| Compound | Symmetry | Functional | Result |
|---|---|---|---|
| SrIrIn3 | Imma | r2SCAN meta-GGA | mean Bader atomic volume of strontium 23.4 Å³; mean Bader atomic volume of iridium 27.2 Å³; mean Bader atomic volume of indium 28.7 Å³ |
| Pu5Ir3 | I4/mcm | r2SCAN meta-GGA | mean Bader atomic volume of plutonium 20.7 Å³; mean Bader atomic volume of iridium 25.4 Å³ |
| Ta2MnCo3 | R-3m | r2SCAN meta-GGA | mean Bader atomic volume of tantalum 14.4 Å³; mean Bader atomic volume of manganese 11.1 Å³; mean Bader atomic volume of cobalt 12.4 Å³ |
| Mg2TaVO6 | P21/m | r2SCAN+U | mean Bader atomic volume of magnesium 5.0 Å³; mean Bader atomic volume of tantalum 8.8 Å³; mean Bader atomic volume of vanadium 7.8 Å³; mean Bader atomic volume of oxygen 12.8 Å³ |